Within ωB97M-V//ωB97X-D3(BJ), the gas-phase dissociation SnCl2(OtBu)⁺ → SnCl2⁺ + OtBu (remark: not checked against measurements; the ion is at best metastable) is found to have a dissociation energy D_0 of 3.35 eV. Within ωB97M-V//ωB97X-D3(BJ), the RhHCl + H⁺ dissociation channel of the isolated, rearranged RhH₂Cl⁺ ion (remark: not checked against measurements; a ground state's spin is unsure) is found to have a dissociation energy D_0 of 6.91 eV. Within ωB97M-V//ωB97X-D3(BJ), the gas-phase dissociation MoO2(OMe)⁺ → MoO(OMe) + O⁺ (remark: not checked against measurements) is found to have a dissociation energy D_0 of 11.26 eV. the gas-phase dissociation Se(OEt)2⁻ → Se(OEt) + OEt⁻ was studied in ωB97M-V//ωB97X-D3(BJ) (remark: not checked against measurements), where its dissociation energy D_0 equals 1.57 eV. Within ωB97M-V//ωB97X-D3(BJ), the gas-phase dissociation Cu(OH)(Me-amd)⁻ (rearranged) → Cu(Me-amd) + OH⁻ (Me-amd: N,N'-dimethylacetamidinato) (remark: not checked against measurements; the double hybrid and the other functionals disagree) is found to have a dissociation energy D_0 of 3.56 eV. the gas-phase dissociation [(CuBr)2]⁺ → CuBr⁺ + CuBr was studied in ωB97M-V//ωB97X-D3(BJ) (remark: not checked against measurements), where its dissociation energy D_0 equals 2.83 eV. the gas-phase dissociation CuCp(NH3)⁻ → Cu(NH3)⁻ + Cp was studied in ωB97M-V//ωB97X-D3(BJ) (remark: not checked against measurements; more diffuse functions might bind the anion more), where its dissociation energy D_0 equals 3.04 eV. Within ωB97M-V//ωB97X-D3(BJ), rearranged CHBrI₂⁺ → CHBrI⁺ + I (gas phase) (remark: not checked against measurements) is found to have a dissociation energy D_0 of 0.62 eV. the gas-phase dissociation GaMe2(CH2tBu)⁻ → GaMe(CH2tBu) + CH3⁻ was studied in ωB97M-V//ωB97X-D3(BJ) (remark: not checked against measurements; the ion is at best metastable), where its dissociation energy D_0 equals 3.06 eV. Within ωB97M-V//ωB97X-D3(BJ), the dissociation of Ru(C₂H₄)(CO)₄⁺ into Ru(CO)₄⁺ and C₂H₄ in the gas phase (remark: not checked against measurements; far from the other functionals) is found to have a dissociation energy D_0 of 1.02 eV. the gas-phase dissociation SiMe2(NCO)⁻ → SiMe2 + NCO⁻ was studied in ωB97M-V//ωB97X-D3(BJ) (remark: not checked against measurements), where its dissociation energy D_0 equals 2.05 eV. gas-phase bond cleavage in OsCl₄⁻ yielding OsCl₃ + Cl⁻ was studied in ωB97M-V//ωB97X-D3(BJ) (remark: not checked against measurements), where its dissociation energy D_0 equals 3.31 eV. the gas-phase dissociation Mo(CO)⁻ → Mo⁻ + CO was studied in ωB97M-V//ωB97X-D3(BJ) (remark: not checked against measurements; a ground state's spin is unsure; spin-contaminated), where its dissociation energy D_0 equals 0.53 eV. the gas-phase dissociation ZnMeCl⁺ → ZnMe + Cl⁺ was studied in ωB97M-V//ωB97X-D3(BJ) (remark: not checked against measurements), where its dissociation energy D_0 equals 7.35 eV. the gas-phase dissociation Ta(NtBu)(NEt2)⁺ (rearranged) → Ta(NtBu)⁺ + NEt2 was studied in ωB97M-V//ωB97X-D3(BJ) (remark: not checked against measurements; a ground state's spin is unsure; spin-contaminated), where its dissociation energy D_0 equals 4.73 eV. Within ωB97M-V//ωB97X-D3(BJ), the fragmentation of gaseous CHBrI⁺ to CHI⁺ and a neutral Br atom (remark: not checked against measurements) is found to have a dissociation energy D_0 of 3.70 eV.